Task: estimate the PBE0-D4//rev-vdW-DF2 result for the solid-to-gas transition of Ta2Cl10 (molecular crystal, space group C2/m, 3 formula units per primitive cell) (remark: the same calculation in rev-vdW-DF2 missed its lab check on differences between like compounds).
Answer: vibrationless sublimation energy Δ_subE at 0 K 104.9 kJ/mol, Δ_subH at 298 K 99.7 kJ/mol and D4 dispersion correction to the static sublimation energy 126.5 kJ/mol

Task: estimate the PBEsol result for the band of the scissor of NH2 bonded to Si (6 modes per cell) at the reacting site after the step N-H* + MoF6 → N-MoF5* + HF on β-Si3N4(0001) with 6.0 NH2/nm² and 6.0 NH/nm² (1.5 nm² cell) (remark: such values missed their lab check in r2SCAN+rVV10; the product may have lower forms).
Answer: intensity-weighted ⟨ν̃_harm⟩ 1463 cm-1

Q: What does transition-state theory on r2SCAN+rVV10 give for the reaction Hf(NEtMe)4 → Hf(NEtMe)3* + NEtMe* (with further changes of bonds, opening one of the surface's Si-O bonds; Hf(NEtMe)4 = tetrakis(ethylmethylamido)hafnium) on dried a-SiO2 with strained, exposed Si sites and 1.4 free OH/nm² (1.45 nm² cell, gas at 10 Pa) (remark: this method missed its lab check on sticking probabilities; a higher saddle may lie on the way; an upper limit; no saddle was found; one patch of a glass that a learned potential made; other bonds change too; the slab has a lower form)?
A: The log10(net TOF / s⁻¹) at 150 °C, without competing reactions is 4.1, the log10(net TOF / s⁻¹) at 250 °C, without competing reactions is 4.1, the log10(net TOF / s⁻¹) at 350 °C, without competing reactions is 4.0 and the log10(net TOF / s⁻¹) at 450 °C, without competing reactions is 4.0.

Q: What does r²SCAN give for Ag migration by the interstitial mechanism in diamond cubic Si [Fd-3m] (path: the lowest for long-range travel, charge +1) (remark: this method missed its lab check)?
A: The lowest principal component of the activation elastic dipole tensor, transition state minus the orientation average of the ground state (positive if the crystal expands) is -1.2 eV, the middle eigenvalue of ΔP = P_saddle − ⟨P_ground state⟩, with ⟨ ⟩ the average over orientations (positive for lattice expansion) is 3.9 eV and the highest principal value of the activation elastic dipole tensor (saddle point minus orientation-averaged ground state, positive for expansion) is 3.9 eV.

Task: estimate the ωB97M-V/SMD//B3LYP-D4 result for Si-N bond scission by aqueous HF in Si(NHSiH3)(NH2)2-NHSiH3 (a model cluster for Si3N4) (3 further explicit waters, etchant at 1 mol/L, associative path) (remark: this method missed its lab check).
Answer: ΔE_elec of the adduct intermediate Int3 vs. separated reactants -79.9 kJ/mol, relative electronic energy of TS4 (Si–N bond breaking, separated reactants set to zero) -68.3 kJ/mol and Eel(product complex) − Eel(separated reactants) -144.9 kJ/mol

Task: estimate the transition-state theory on rev-vdW-DF2//r2SCAN+rVV10 result for H2O adsorbed on a full inhibitor layer of hexanethiol (bound by HexSH → C6H13S* + ½ H2; 6.1 per nm²) on bare W(110) surface (1.48 nm² cell, gas at 10 Pa) (remark: r2SCAN+rVV10 missed its lab check on layers' densities and losses; includes a rearrangement of the surface; the reference surface relaxed to a lower form).
Answer: log10 of the fractional coverage of physisorbed or chemisorbed intact molecules in equilibrium with the gas at 250 °C, not counting reactions -11.7

Task: estimate the r2SCAN+rVV10 result for the reaction Si-CH3 + H2S → Si-SH + CH4 of one molecule with one Si-CH3 bond in hydrogenated a-SiCN containing 39 atom % H (Si36N22C28H54 supercell) (at one 1.87 Å bond picked for a low transition state, with the attacked Si bonded to 1 N and 3 C, and the leaving C to 3 H and 1 Si at angles of 111°, 111° and 112° to the bond, at the transition state) (remark: the glass is a bond-switching model; the highest of 2 saddles; a higher saddle may lie on the way).
Answer: QTAIM charge of the attacked Si center 2.81 e, Bader charge on the leaving C atom -0.50 e, AIM charge on the sulfur atom from the reactant molecule -0.53 e and Bader charge on the transferred H atom 0.24 e

Q: What does transition-state theory on HSE06//r2SCAN+rVV10 with r2SCAN+rVV10's prefactor give for Rh_1 on clean AlN(10-10) (remark: the same calculation in r2SCAN+rVV10 missed its lab check on barriers)?
A: The rate constant k_hop(25 °C) per path, second easiest direction is 2.3e-06 s⁻¹, the rate constant k_hop(100 °C) per path, second easiest direction is 0.0095 s⁻¹, the rate constant k_hop(250 °C) per path, second easiest direction is 130 s⁻¹ and the rate constant k_hop(400 °C) per path, second easiest direction is 25000 s⁻¹.

Q: What does PBEsol give for HfO2, tetragonal, S.G. P42/nmc, 37.5% of cation sites occupied by Ce (stress-free, one quasi-random Hf20Ce12O64 cell) (remark: the tetragonal cell is distorted, and is tetragonal only on average)?
A: The smallest of the three pseudocubic lattice parameters is 5.187 Å, the pseudocubic lattice parameter bpc, with apc ≤ bpc ≤ cpc is 5.211 Å and the largest pseudocubic lattice parameter is 5.280 Å.

Task: estimate the transition-state theory on HSE06-D3(BJ)//r2SCAN+rVV10 result for the reaction NH3(g) → NH2* + H* (dissociative adsorption) at two neighbouring atoms of a step's edge (bare C and bare C) on otherwise H-passivated 4H-SiC(0001) surface with bilayer-high steps (2.62 nm² cell) (remark: r2SCAN+rVV10 missed its lab check on barriers; a spin crossing wasn't calculated).
Answer: log10 of the rate in s⁻¹ per unoccupied site for gas-phase reactant at 1 Torr crossing the barrier at 1600 °C 4.6

Q: What does a collision-limit estimate on ωB97M-V//PBE0-D3(BJ) give for the gas-phase reaction Zr(NMe2)3(acac) → Zr(NMe2)2(acac) + NMe2 (acac: acetylacetonato) (remark: not checked against measurements)?
A: The log10 of the upper-bound first-order rate constant (s⁻¹) in the high-pressure limit at 200 °C is -13.7, the log10 of the upper-bound first-order rate constant (s⁻¹) in the high-pressure limit at 300 °C is -7.8 and the log10 of the upper-bound first-order rate constant (s⁻¹) in the high-pressure limit at 400 °C is -3.6.

Q: What does HSE06 on r2SCAN+rVV10 geometries give for wurtzite GaN with 25% Mg and 25% Si on the cation sublattice (stress-free, one quasi-random Ga24Mg12Si12N48 cell, uniform polarization reversal through the layered hexagonal structure)?
A: The calculated Eg (at the transition state) is 2.8 eV.

Q: What does r²SCAN give for the Σ17 (530)/[001] symmetrical tilt grain boundary in fcc silver?
A: The minimum Ag-Ag internuclear distance is 2.63 Å.

Task: estimate the PBEsol on r2SCAN+rVV10 geometries result for a substrate-free ZrO2 film 5 cation layers thick, cut parallel to the (-111) plane of the monoclinic P21/c crystal (with 1 NH3 taken up on each face per 44 Å² cell) (remark: not checked against measurements).
Answer: specific surface energy (mean of both faces, relative to the crystal and free NH3 at 0 K) 0.7 J/m^2, relative energy ΔE taking the bulk m-phase (P21/c) and isolated NH3 at 0 K as zero 188.5 meV per cation and integral adsorption energy per NH3, starting from the uncovered film (negative for exothermic uptake) -1.113 eV

Q: What does harmonic transition-state theory on rev-vdW-DF2 give for CH3C(C)CH3(ads) → CH3C(C)CH2(ads) + H(ads) on the Ni(111) surface (remark: this method missed its lab check on barriers)?
A: The log10 kf(200 °C) in s⁻¹ is 5.5, the log10 kf(300 °C) in s⁻¹ is 6.7, the log10 kf(400 °C) in s⁻¹ is 7.6 and the log10 of the reverse rate constant in s⁻¹ at 300 °C, per site at unit coverages is 7.2.

Task: estimate the r²SCAN result for yttrium-doped wurtzite AlN, 8.33% of cation sites, column-ordered along the c direction (stress-free, Al44Y4N48 cell) (remark: the same calculation in r2SCAN+rVV10 missed its lab check).
Answer: thickness-mode electromechanical coupling coefficient kt² 6.6 %

Q: What does r2SCAN+rVV10 give for the etch step *RuF + *F → RuF2(g) (the Ru is an adatom, and takes F from the terrace) on Ru(0001) with 4.0×10¹⁴ F/cm² on its terrace (1.01 nm² cell) (remark: not checked against measurements)?
A: The ΔEr for forming the adsorbed products, before they desorb is 0.33 eV and the reaction energy to the adsorbed product in its lowest form found is 0.10 eV.

Q: What does RPBE//rev-vdW-DF2 give for the reaction NH2NH* → NHNH* + H* on Ir(111) precovered with 13.6 F per nm² (1.03 nm² cell) (remark: the barrier may be too high, as the path starts above the reactants' lowest state)?
A: The Ea from the adsorbed reactant is 1.34 eV, the transition-state energy relative to the separately adsorbed products is 0.80 eV and the coverage-induced shift of the transition-state energy from its clean-surface value, both relative to the gas phase is -0.91 eV.

Task: estimate the ωB97M-V//r2SCAN+rVV10 result for the etch step HF(g) → F (on 1 Ti) + H (on 1 O) (HF splitting its H-F bond, starting over Ti and O) on fluorinated anatase TiO2(001), with 4.7 terminal F per nm² (1.28 nm² cell) (remark: not checked against measurements; other bonds change too).
Answer: net energy change ΔE from infinitely separated reactants to the lowest-energy product structure found for the same dissociation (whether or not bonded as in the equation) -1.00 eV

Q: What does r2SCAN+rVV10 give for tetrakis(dimethylamido)hafnium adsorbed on a full inhibitor layer of acetic acid (bound by AcOH → C2H3O2* + ½ H2; 5.6 per nm²) on TiN(100) (clean surface) (1.78 nm² cell) (remark: its electronic state is in doubt)?
A: The shortest nitrogen–hydrogen distance, from the molecule to an inhibitor is 2.61 Å, the vertical distance of the precursor's Hf above the undisturbed layer's highest heavy atom is 3.4 Å and the total Bader charge of the adsorbed molecule is 0.02 e.

Task: estimate the PBEsol + Boltzmann transport with a constant mean free path result for Ni2CaAs2 [I4/mmm, tetragonal] (r2SCAN structure) (remark: the same calculation in r2SCAN missed its lab check).
Answer: ordinary low-field Hall coefficient RH for B ∥ a at 295 K (negative for electrons) 1.75 ×10⁻¹⁰ m³/C, weak-field ordinary Hall constant at 295 K for a c-axis field (positive if hole-like) -0.188 ×10⁻¹⁰ m³/C and ordinary Hall coefficient R0 in the weak-field limit at 295 K, averaged over directions (negative for electron-like carriers) 1.11 ×10⁻¹⁰ m³/C

Q: What does r²SCAN give for the Σ59 (553)[1-10] symmetric tilt grain boundary in rock-salt HfN (remark: not checked against measurements)?
A: The bulk cleavage energy on the grain boundary planes is 4.88 J/m^2.

Task: estimate the r2SCAN molecular dynamics result for the Ge primary knock-on atom (PKA) in SiGe [F-43m, cubic] (bonded to 4 Si, 144-atom cell at 0 K, kicked along [0.17 -1 0.01], 48° from pointing at a bonded neighbour, on a line that passes 1.6 Å from the Si atom 4.3 Å ahead).
Answer: maximum kinetic energy of any atom other than the PKA at a recoil energy of 6.91 eV 0.9 eV, maximum kinetic energy of any atom other than the PKA at a recoil energy of 8.29 eV 1.3 eV, maximum kinetic energy of any atom other than the PKA at a recoil energy of 9.95 eV 1.1 eV, maximum kinetic energy of any atom other than the PKA at a recoil energy of 11.9 eV 1.2 eV, maximum kinetic energy of any atom other than the PKA at a recoil energy of 14.3 eV 1.5 eV and maximum kinetic energy of any atom other than the PKA at a recoil energy of 17.2 eV 1.6 eV

Task: estimate the r2SCAN-D4//ωB97X-D3(BJ) result for the gas-phase dissociative ionization e⁻ + BCl2I → BClI + Cl⁺ + 2 e⁻ (remark: not checked against measurements).
Answer: Eth (thermochemical, 0 K) 17.89 eV